DFT results

Ca8Zn6CdSn (Cmmm)
functional: PET-OMat-S (machine-learned potential)
GH: 21.98 GPa
Young's modulus (Voigt–Reuss–Hill average): 53.30 GPa
ν (Hill average): 0.212
longitudinal sound velocity vl (polycrystalline): 3.995 km/s
aggregate shear-wave velocity VS: 2.414 km/s
Debye temperature from elastic constants: 268.3 K

In6GaP2Sb5 (R3m)
functional: MACE-MPA-0 (machine-learned potential)
GH: 18.64 GPa
Young's modulus (Voigt–Reuss–Hill average): 49.15 GPa
C11: 74.78 GPa
C12: 32.01 GPa
C13: 26.75 GPa
C33: 84.94 GPa

Zr8FeCoZn2 (I4/mmm)
functional: PET-OMat-S (machine-learned potential)
GH: 32.31 GPa
Young's modulus (Voigt–Reuss–Hill average): 87.60 GPa
C11: 139.5 GPa
C12: 92.11 GPa
C13: 79.37 GPa
C33: 132.0 GPa

AgSn2Sb (Imma)
functional: PET-MAD-S 1.6 (machine-learned potential)
GH: 16.78 GPa
Young's modulus (Voigt–Reuss–Hill average): 45.82 GPa
ω_max(Γ) of the simulation cell: 139.6 1/cm
E − E(R-3m ordering): 36.26 meV/atom
ν (Hill average): 0.366
longitudinal sound velocity vl (polycrystalline): 3.280 km/s

ordered GaP0.4As0.2Sb0.4 (I-4m2)
functional: PET-OMAD-S+D3(BJ) (machine-learned potential)
GH: 33.28 GPa
Young's modulus (Voigt–Reuss–Hill average): 85.75 GPa
C11: 118.2 GPa
C12: 31.81 GPa
C13: 52.97 GPa
C33: 95.91 GPa

RhNiSi3Ge (P2/m)
functional: PET-OMat-S (machine-learned potential)
GH: 27.22 GPa
Young's modulus (Voigt–Reuss–Hill average): 76.76 GPa
ω_max(Γ) of the simulation cell: 347.7 1/cm
E − E(Pm ordering): 12.55 meV/atom
ν (Hill average): 0.410
longitudinal sound velocity vl (polycrystalline): 5.497 km/s

Sc2CI2 (P-3m1)
functional: rev-vdW-DF2
GH: 25.78 GPa
Young's modulus (Voigt–Reuss–Hill average): 64.30 GPa
C11: 134.5 GPa
C12: 37.06 GPa
C13: 10.12 GPa
C33: 50.57 GPa

Ta3W2 (I4/mmm)
functional: PET-MAD-S 1.6 (machine-learned potential)
GH: 56.48 GPa
Young's modulus (Voigt–Reuss–Hill average): 152.7 GPa
C11: 232.9 GPa
C12: 140.4 GPa
C13: 142.7 GPa
C33: 228.6 GPa
lab value: Ta0.6W0.4 (alloy, Im-3m): Young's modulus = 290 GPa (polycrystal, powder metallurgy, read from smoothed curve)

Sc4IrPt2Zn (R-3m)
functional: PET-OMAD-S (machine-learned potential)
GH: 45.55 GPa
Young's modulus (Voigt–Reuss–Hill average): 122.2 GPa
C11: 209.3 GPa
C12: 97.82 GPa
C13: 78.89 GPa
C33: 225.8 GPa

HfPt3Si4 (Pm)
functional: PET-OMat-S (machine-learned potential)
GH: 39.31 GPa
Young's modulus (Voigt–Reuss–Hill average): 108.5 GPa
ν (Hill average): 0.380
longitudinal sound velocity vl (polycrystalline): 4.291 km/s
aggregate shear-wave velocity VS: 1.887 km/s
Debye temperature from elastic constants: 249.3 K

YAgSSe (P21)
functional: MACE-MPA-0 (machine-learned potential)
GH: 27.07 GPa
Young's modulus (Voigt–Reuss–Hill average): 69.78 GPa
ν (Hill average): 0.289
longitudinal sound velocity vl (polycrystalline): 4.090 km/s
aggregate shear-wave velocity VS: 2.229 km/s
Debye temperature from elastic constants: 258.6 K

Mn5Co (Cmmm)
functional: MEAM (force field)
GH: 43.69 GPa
Young's modulus (Voigt–Reuss–Hill average): 119.3 GPa
ν (Hill average): 0.366
longitudinal sound velocity vl (polycrystalline): 5.203 km/s
aggregate shear-wave velocity VS: 2.393 km/s
Debye temperature from elastic constants: 349.6 K